First-principles data

Q: What does DFT (r2SCAN) give for Zn2PtMg4 (#166)?
A: The average atomic basin volume of magnesium from Bader analysis is 7.0 Å^3, the average atomic basin volume of platinum from Bader analysis is 34.5 Å^3 and the average atomic basin volume of zinc from Bader analysis is 32.7 Å^3.

Q: What does DFT (r2SCAN) give for AuNiCa2N (#123)?
A: The abs. cross section per particle volume (small sphere in water, 400–700 nm) is 27 μm²/μm³ and the abs. cross section per particle volume (small sphere in water, 700–1350 nm) is 5.8 μm²/μm³.

Task: estimate the DFT (r2SCAN) result for Ga2Zn2Ba3 (#12).
Answer: Ba 5d PDOS at E_F (states/eV/Ba atom) 0.86, Zn 3d PDOS at E_F (states/eV/Zn atom) 0.007, Ga 4s PDOS at E_F (states/eV/Ga atom) 0.023 and Ga 4p PDOS at E_F (states/eV/Ga atom) 0.93

Task: estimate the hybrid DFT (HSE06) result for U2NaRb3Se6 (#12).
Answer: calculated E_g^dir 2.16 eV

Task: estimate the DFT (r2SCAN) result for Hg3Rb4F10 (#139).
Answer: avg. Bader charge (Rb) 0.91 e, avg. Bader charge (Hg) 1.30 e and avg. Bader charge (F) -0.76 e

Q: What does DFT (r2SCAN) give for Zn2AuRu (#123)?
A: The abs. cross section per particle volume (small sphere in water, 400–700 nm) is 17 μm²/μm³ and the abs. cross section per particle volume (small sphere in water, 700–1350 nm) is 5.8 μm²/μm³.

Q: What does DFT (r2SCAN) give for Pt4MgY2Si3 (#115)?
A: The real part of the dielectric constant at a wavelength of 633 nm is -4.0 and the imaginary part of the dielectric function at 633 nm is 10.

Task: estimate the r²SCAN+rVV10 result for AgBaSbSe3 (#15).
Answer: electron DOS mass m_de 2.0 m_e, CB effective density of states at room temperature 7.1e+19 per cm³, E_CB2 − E_CB1 0.00 eV, effective hole mass 1.5 m_e, density of states effective mass of holes 2.6 m_e and N_v at room temperature 1e+20 per cm³

Q: What does DFT (r2SCAN) give for AlKP (#12)?
A: The avg. Bader charge (K) is 0.76 e, the avg. Bader charge (Al) is 1.41 e and the avg. Bader charge (P) is -2.17 e.

Q: What does DFT (r2SCAN) give for ZnIrRhZr (#216)?
A: The spectral reflectance R(λ) at 450 nm is 38 %, the spectral reflectance R(λ) at 550 nm is 50 %, the spectral reflectance R(λ) at 633 nm is 52 % and the spectral reflectance R(λ) at 650 nm is 56 %.

Q: What does DFT (r2SCAN) give for Ga4Pd2Hf3 (#12)?
A: The spectral reflectance R(λ) at 450 nm is 46 %, the spectral reflectance R(λ) at 550 nm is 49 %, the spectral reflectance R(λ) at 633 nm is 51 % and the spectral reflectance R(λ) at 650 nm is 52 %.

Q: What does DFT (r2SCAN) give for PdGeS (#29)?
A: The electron DOS mass m_de is 0.43 m_e, the CB effective density of states at room temperature is 7.1e+18 per cm³, the E_CB2 − E_CB1 is 0.54 eV, the effective hole mass is 0.43 m_e, the density of states effective mass of holes is 1.2 m_e and the N_v at room temperature is 3.5e+19 per cm³.

Task: estimate the DFT (r2SCAN) result for AlPt7Ca2P3 (#119).
Answer: number of electrons in occupied 5d states per Pt atom 8.9, Pt 5d-band center vs. E_F (occupied states) -4.01 eV, number of electrons in occupied 3p states per Al atom 2.2, Al 3p-band center vs. E_F (occupied states) -5.10 eV, number of electrons in occupied 3p states per P atom 3.9 and P 3p-band center vs. E_F (occupied states) -4.98 eV

Task: estimate the DFT (r2SCAN) result for Pt12FeMg3 (#123).
Answer: relative change in magnetic moment per unit volumetric strain, (dM/M)/(dV/V) 0.78 and bulk modulus −V(∂P/∂V) 214 GPa

Q: What does r²SCAN+rVV10 give for Cu2SrRb3Cl9 (#164)?
A: The m_e* is 2.50 m_e.

Task: estimate the DFT (r2SCAN) result for In3HgIr (#221).
Answer: main component V_zz of the EFG tensor at Ir 0.00 ×10²¹ V/m², main component V_zz of the EFG tensor at Hg 0.00 ×10²¹ V/m², main component V_zz of the EFG tensor at In -44.3 ×10²¹ V/m², electric field gradient asymmetry η at the indium nucleus 0.00, In quadrupolar coupling constant C_Q (absolute value) 827 MHz and highest In NQR frequency 138 MHz

Q: What does DFT (r2SCAN) give for BeAc2BaS5 (#140)?
A: The formation energy per atom is -2.25 eV per atom.

Q: What does DFT (r2SCAN) give for Ti10Ge7 (#162)?
A: The elastic stiffness constant C11 is 279 GPa, the elastic stiffness constant C12 is 91.5 GPa, the elastic stiffness constant C13 is 63.3 GPa, the elastic stiffness constant C33 is 261 GPa, the elastic stiffness constant C44 is 80.3 GPa and the elastic stiffness constant C15 is 19.4 GPa.

Q: What does r²SCAN+U give for Ba2MnO3F (P4/nmm)?
A: The relative change in magnetic moment per unit volumetric strain, (dM/M)/(dV/V) is 0.24 and the bulk modulus −V(∂P/∂V) is 93.6 GPa.

Task: estimate the r²SCAN+U result for NiMn2(PO4)3 (C2).
Answer: main component V_zz of the EFG tensor at Ni 3.12 ×10²¹ V/m², electric field gradient asymmetry η at the nickel nucleus 0.86, Ni quadrupolar coupling constant C_Q (absolute value) 12.2 MHz and highest Ni NQR frequency 6.83 MHz

Task: estimate the r²SCAN+rVV10 result for C15H15N5O2 (#2).
Answer: avg. Bader charge (C) 0.13 e, avg. Bader charge (H) 0.09 e, avg. Bader charge (O) -0.50 e and avg. Bader charge (N) -0.44 e

Q: What does DFT (r2SCAN) give for Al3NiZr3Si2 (#189)?
A: The average volume per atom is 16.4 Å³/atom.

Q: What does DFT (r2SCAN) give for MoDyO4Cl (#12)?
A: The c-axis hole mass m_h,c is 0.57 m_e.

Q: What does DFT (r2SCAN) give for Al2AuPdLa (#129)?
A: The spectral reflectance R(λ) at 450 nm is 56 %, the spectral reflectance R(λ) at 550 nm is 56 %, the spectral reflectance R(λ) at 633 nm is 59 % and the spectral reflectance R(λ) at 650 nm is 59 %.

Q: What does DFT (r2SCAN) give for Zr3Co8Ga (R3m)?
A: The average atomic basin volume of zirconium from Bader analysis is 13.4 Å^3, the average atomic basin volume of cobalt from Bader analysis is 13.3 Å^3 and the average atomic basin volume of gallium from Bader analysis is 15.2 Å^3.

Q: What does r²SCAN shifted to the HSE06 gap give for CaSiP2 (#92)?
A: The n(0) is 2.92, the ε_∞ is 8.53, the n at 589 nm is 3.28, the long-wavelength birefringence is 0.029, the birefringence value (Δn) at λ = 589 nm is 0.029 and the direct absorption onset at α = 1 μm⁻¹ is 2.31 eV.

Q: What does DFT (r2SCAN) give for Mg2TiIr5Si2 (P4/mbm)?
A: The plasma frequency ω_p is 4.09 eV, the v_F,rms is 6.39 ×10⁵ m/s, the ρλ is 19.7 ×10⁻¹⁶ Ω m², the minimum plasma energy ħω_p is 1.69 eV, the maximum plasma energy ħω_p is 6.66 eV and the resistivity–mean free path product along the best axis is 7.75 ×10⁻¹⁶ Ω m².

Q: What does r²SCAN+U give for InMnTlF6 (#163)?
A: The magnetization is 0.36 T.

Q: What does DFT (r2SCAN) give for ZrRhGe (P-62m)?
A: The formation energy per atom is -0.99 eV per atom.

Task: estimate the DFT (r2SCAN) result for AlOsNbLi (#216).
Answer: average volume per atom 14.6 Å³/atom

Task: estimate the r²SCAN+rVV10 result for Mg3Tl5Br12 (#189).
Answer: average atomic basin volume of thallium from Bader analysis 28.6 Å^3, average atomic basin volume of magnesium from Bader analysis 6.1 Å^3 and average atomic basin volume of bromine from Bader analysis 35.5 Å^3

Q: What does DFT (r2SCAN) give for PaCrSe4 (#15)?
A: The minimum chromium–selenium bond distance d_min is 2.52 angstrom and the minimum protactinium–selenium bond distance d_min is 2.75 angstrom.